Simulation summary

| formula | symmetry | case | theory | remark | formation energy E_f [eV] |
|---|---|---|---|---|---|
| tetragonal Cu2ScSi2 | I4/mmm | neutral vacant Cu site (VCu), relative to the pure elements, supercell of 25 atoms | r2SCAN | - | 1.03 |
| rhombohedral SnGe14Si | R3m | neutral vacant Ge site (VGe) (site 9 of 14), relative to the pure elements, supercell of 48 atoms | revTPSS | doubtful: it includes the strain energy of another functional's geometry | 1.82 |
| cubic AlCo2Mo | Fm-3m | neutral Mo on the Co site (MoCo), relative to the pure elements, supercell of 32 atoms | PET-OMat-S (machine-learned potential) | - | 0.45 |
| orthorhombic Sn7CdO8 | Pmm2 | neutral vacant O site (VO) (site 2 of 5), relative to the pure elements, supercell of 32 atoms | HSE06 | doubtful: it includes the strain energy of another functional's geometry | 2.66 |
| Ga4P3As | Pm | neutral P vacancy (site 2 of 6), 32-atom cell, from the pure elements | SevenNet-l3i5 (machine-learned potential) | - | 2.67 |
| rhombohedral GaRu4Nb3 | R-3m | neutral vacant Nb site (VNb) (14-fold site), relative to the pure elements, supercell of 32 atoms | BLYP | doubtful: it includes the strain energy of another functional's geometry | -0.03 |
| cubic OsSr2H6 | Fm-3m | neutral native Os interstitial (Os_i), relative to the pure elements, supercell of 72 atoms | PET-OMat-S (machine-learned potential) | - | 3.81 |
| Pd6ZnBi | P4/mmm | neutral Zn-on-Bi antisite, 32-atom cell, from the pure elements | vdW-DF3-opt2 | doubtful: it includes the strain energy of another functional's geometry | 0.20 |
| trigonal IrBaSbO6 | P312 | neutral H interstitial defect (H_i), relative to the pure elements, supercell of 27 atoms | LDA | doubtful: it includes the strain energy of another functional's geometry | -0.93 |
| PtHf3S8 | - | neutral vacant Hf site (VHf) (site 1 of 2) in a sheet, relative to the pure elements, supercell of 36 atoms | r2SCAN | - | 8.05 |
| Ta3Nb2W5 | P2/m | neutral W-on-Ta antisite (next to 1 Nb, 3 Ta and 4 W), 40-atom cell, from the pure elements | PBEsol | - | -0.15 |
| AlGaS3 | - | neutral Ga on the Al site (GaAl) in a sheet, relative to the pure elements, supercell of 20 atoms | LDA | doubtful: it includes the strain energy of another functional's geometry | 1.46 |
| CdHg5STe5 | Cm | neutral Te-on-Hg antisite (site 5 of 5), 36-atom cell, from the pure elements | PBEsol | - | 1.59 |
| trigonal TiHf2CN2 | P-3m1 | neutral vacant Ti site (VTi), relative to the pure elements, supercell of 24 atoms | PET-MAD-S 1.6 (machine-learned potential) | - | 3.59 |
| tetragonal Pd5YMgP2 | P4/mmm | neutral vacant Mg site (VMg), relative to the pure elements, supercell of 36 atoms | r2SCAN+rVV10 | - | 2.99 |
| HfPt3S2Se6 | Cm | neutral Hf interstitial, 24-atom cell, from the pure elements | HSE06+D3(BJ) | doubtful: it includes the strain energy of another functional's geometry | -2.08 |
| trigonal In6N5As | P31m | neutral vacant In site (VIn) (site 3 of 3), relative to the pure elements, supercell of 36 atoms | LDA | doubtful: it includes the strain energy of another functional's geometry | 3.66 |
| orthorhombic Al5Ag4Ca2 | Fmmm | neutral native Ca interstitial (Ca_i), relative to the pure elements, supercell of 33 atoms | vdW-DF2 | doubtful: it includes the strain energy of another functional's geometry | 1.06 |
| InAl2BN4 | P-42m | neutral Li interstitial, 64-atom cell, from the pure elements | MS-PBEl | doubtful: it includes the strain energy of another functional's geometry | 1.56 |
| MgCd2SeTe2 | Cm | neutral Se vacancy (next to 2 Cd and 2 Mg), 36-atom cell, from the pure elements | PET-MAD-S 1.6 (machine-learned potential) | - | 3.73 |
| TaWMo4Al2 | R-3m | neutral Al vacancy, 32-atom cell, from the pure elements | HSE06 | doubtful: it includes the strain energy of another functional's geometry | 1.26 |
| tetragonal ZrMg14Ca | P4/mmm | neutral vacant Mg site (VMg) (site 2 of 5), relative to the pure elements, supercell of 32 atoms | r2SCAN+SOC | doubtful: it includes the strain energy of another functional's geometry | 0.95 |
| orthorhombic Al12WNb2Ti | Cmm2 | neutral Nb on the Al site (NbAl) (next to 8 Al, 1 Nb, 1 Ti and 2 W), relative to the pure elements, supercell of 48 atoms | PBEsol | - | 0.98 |
| Cd5S3Se2 | C2 | neutral Se-on-S antisite (site 1 of 2), 30-atom cell, from the pure elements | r2SCAN+D3(BJ) | doubtful: it includes the strain energy of another functional's geometry | 0.21 |